Calculated properties

| crystal | case | theory | remark | internal electric field along the film normal (positive along the polarization) [MV/cm] |
|---|---|---|---|---|
| orthorhombic (Pca2_1) Hf0.5Zr0.5O2(001) ferroelectric capacitor with O-terminated IrO2(100) electrodes at zero bias | 8 cation planes thick, ordered alloy, rutile IrO2 strained to fit the film, abrupt single-domain model, polarization counted from cubic fluorite, with 1 O removed for each outermost cation at its top interface, polarized toward the top interface | r²SCAN+rVV10 | not checked against measurements; some inner layers became tetragonal or distorted; an electrode reconstructed | -11.0 |
| short-circuited bottom SrRuO3(001) (SrO-terminated) / tetragonal P4mm PbTiO3(001) / top Ir(001) capacitor | 17 cation layers ending in TiO2, cubic perovskite SrRuO3 and fcc Ir coherently strained to the film, ideal abrupt interfaces, single-domain, P ↓ | PBEsol on r²SCAN+rVV10 geometries | not checked against measurements; carriers spilled into the film in r2SCAN+rVV10, so barriers and fields reflect a pinned band edge, not the interface | -2.2 |